Calculations on VTiO4 [Cmmm] (ε_biax = -1.6% in the (100) plane) with PBE+U yield a mean density of states in a window of roughly ±0.2 eV centred on EF of 0.368 states/eV per atom, a near-EF spin polarization of 100 % and a max. atomic spin moment ms of 1.055 Bohr magnetons. With DFT-PBE, we obtain for CoFePd3Ni3 [P-4m2] a mean density of states in a window of roughly ±0.2 eV centred on EF of 1.193 states/eV per atom, a near-EF spin polarization of -74.15 % and a max. atomic spin moment ms of 3.017 Bohr magnetons. Calculations on CuO [P4_2/mmc] with DFT-PBE yield a mean density of states in a window of roughly ±0.2 eV centred on EF of 0.565 states/eV per atom and a mean carrier speed at the Fermi energy of 2.909 10⁵ m/s. Calculations on GeSi4C4Sn [P3m1] (6 GPa) with DFT (LDA) yield a mean density of states in a window of roughly ±0.2 eV centred on EF of 0.194 states/eV per atom. With DFT-PBE, we obtain for MgSiAs2 [R-3m] a mean density of states in a window of roughly ±0.2 eV centred on EF of 0.436 states/eV per atom and a mean carrier speed at the Fermi energy of 6.263 10⁵ m/s. With DFT-PBE, we obtain for RhCo [P-6m2] (-1% biaxial strain in the (0001) plane) a mean density of states in a window of roughly ±0.2 eV centred on EF of 1.048 states/eV per atom, a mean carrier speed at the Fermi energy of 3.741 10⁵ m/s, a near-EF spin polarization of -27.74 %, a max. atomic spin moment ms of 2.003 Bohr magnetons, an energy relative to the unstrained structure of 4.212 meV atom⁻¹ and a mean in-plane stress (negative in compression) of -4.888 GPa. Calculations on SnGe [P63/mmc] with PBE+SOC (remark: doubtful) yield a mean density of states in a window of roughly ±0.2 eV centred on EF of 0.476 states/eV per atom. With DFT-PBE, we obtain for Ba2LaIrO6 [Fm-3m] (remark: doubtful) a mean density of states in a window of roughly ±0.2 eV centred on EF of 0.352 states/eV per atom. With DFT-PBEsol, we obtain for VRb2CS [P-6m2] a mean density of states in a window of roughly ±0.2 eV centred on EF of 0.614 states/eV per atom, a near-EF spin polarization of 55.60 % and a max. atomic spin moment ms of 1.100 Bohr magnetons. With DFT (LDA), we obtain for CuNiTi2 [P2_1/m] (-0.75% [001] uniaxial strain) a mean density of states in a window of roughly ±0.2 eV centred on EF of 0.676 states/eV per atom, an energy relative to the unstrained structure of 0.406 meV atom⁻¹ and a uniaxial stress (+ tensile, − compressive) of -1.388 GPa. With DFT-PBEsol, we obtain for W3GeSi5 [Fmm2] (5 GPa) (remark: doubtful) a mean density of states in a window of roughly ±0.2 eV centred on EF of 0.091 states/eV per atom. With DFT-PBEsol, we obtain for Sc3LaN [Pm-3m] a mean density of states in a window of roughly ±0.2 eV centred on EF of 1.165 states/eV per atom. Calculations on NbTa2HfC4 [P2/m] (+4.5% [010]/[001] shear strain) with DFT-PBEsol (remark: doubtful: a label or description may not fit the structure that was computed) yield a mean density of states in a window of roughly ±0.2 eV centred on EF of 0.311 states/eV per atom, an energy relative to the unstrained structure of 15.88 meV atom⁻¹ and a tangential stress of 9.966 GPa. With DFT-PBE, we obtain for RuHfSr2O6 [C2/m] (ε_biax = -1% in the (100) plane) a mean density of states in a window of roughly ±0.2 eV centred on EF of 0.257 states/eV per atom, a near-EF spin polarization of -97.78 % and a max. atomic spin moment ms of 1.447 Bohr magnetons. With DFT-r2SCAN, we obtain for TiSi [Cmmm] (-1.6% [001] uniaxial strain) a mean density of states in a window of roughly ±0.2 eV centred on EF of 0.552 states/eV per atom. With PBE+D3(BJ), we obtain for GeSi3C3Sn [P3m1] a mean density of states in a window of roughly ±0.2 eV centred on EF of 0.153 states/eV per atom.